Simulation summary

PBEsol+SOC gives CrCu3 intermetallic (space group Pmmn, No. 59) (remark: not the ground state) a total magnetic moment per atom of 0.85 μB/atom. optB86b-vdW gives Mn2PbAl (space group P4/mmm) (on the lattice of Mn2GaAl) a total magnetic moment per atom of 0.63 μB/atom. LC-ωPBE predicts that Cu2GaVS4 (copper gallium vanadium sulfide) (space group I-4, No. 82) has a total magnetic moment per atom of 0.25 μB/atom. mBEEF gives Ru5Al3 intermetallic (space group Cmmm, No. 65) a total magnetic moment per atom of 0.00 μB/atom. DFT (LDA) gives PuNTe (space group P4/nmm, No. 129) a total magnetic moment per atom of 1.15 μB/atom. DFT-PBEsol gives FeCo4Ga3 intermetallic (space group R-3m, No. 166) (-1% (0001) biaxial strain) a total magnetic moment per atom of 0.64 μB/atom. MS-B86bl predicts that Fe2Ni12GaSn intermetallic (space group I4/mmm, No. 139) has a total magnetic moment per atom of 0.76 μB/atom. DFT-r2SCAN gives LaFeCo (space group Imma) (on the lattice of ScFeCo) a total magnetic moment per atom of 0.82 μB/atom. DFT-r2SCAN predicts that Ru3CuCo3 intermetallic (space group R3m, No. 160) has a total magnetic moment per atom of 1.09 μB/atom. v2-sregTM gives Sr2VNbO6 (strontium vanadium niobium oxide) (space group C2/m, No. 12) (moments aligned ferromagnetically) a total magnetic moment per atom of 0.18 μB/atom. DFT-PBEsol predicts that diiron silicide (Fe2Si) (space group P4/mmm, No. 123) (moments aligned ferromagnetically) has a total magnetic moment per atom of 0.74 μB/atom. DFT-PBEsol gives Fe4Ni3Pt2 (space group Imm2) a total magnetic moment per atom of 1.51 μB/atom. DFT-PBEsol predicts that FeCo2PtN (space group P4/mmm) (-2% biaxial strain in the (001) plane) has a total magnetic moment per atom of 1.16 μB/atom. DFT-PBEsol gives Rb2CsRuF6 (rubidium cesium ruthenium fluoride) (space group Fm-3m, No. 225) a total magnetic moment per atom of 0.10 μB/atom. DFT-PBEsol predicts that LaFeIrGa2 (space group I-4m2) (on the lattice of LaFeIrSi2) has a total magnetic moment per atom of 0.27 μB/atom. HISS predicts that Fe3As2O8 (space group P-1, No. 2) (+2% (001) biaxial strain) has a total magnetic moment per atom of 0.92 μB/atom. DFT-PBEsol predicts that BaCrF6 (barium chromium fluoride) (space group Fm-3m, No. 225) (at the lattice parameters of SrCrF6) has a total magnetic moment per atom of 0.25 μB/atom. DFT-PBEsol gives VGaF3 (vanadium gallium fluoride) (space group Pm-3m, No. 221) a total magnetic moment per atom of 0.00 μB/atom. DFT-r2SCAN predicts that gadolinium scandium oxide (GdScO3) (space group P63/mmc, No. 194) has a total magnetic moment per atom of 1.40 μB/atom. DFT-HSE06 predicts that Nb3Cr3C2N4 (space group P3m1) has a total magnetic moment per atom of 0.59 μB/atom. DFT-PBEsol predicts that CaCrRh2 intermetallic (space group P4/mmm, No. 123) has a total magnetic moment per atom of 0.52 μB/atom. DFT-PBEsol gives CoCu8 intermetallic (space group I4/mmm, No. 139) a total magnetic moment per atom of 0.11 μB/atom. DFT-PBEsol predicts that RbKMnF6 (rubidium potassium manganese fluoride) (space group F-43m, No. 216) (tetrahedral magnetic structure) has a total magnetic moment per atom of 0.00 μB/atom. DFT-PBE gives Y2MnB2C2 (space group Ibam, No. 72) a total magnetic moment per atom of 0.00 μB/atom.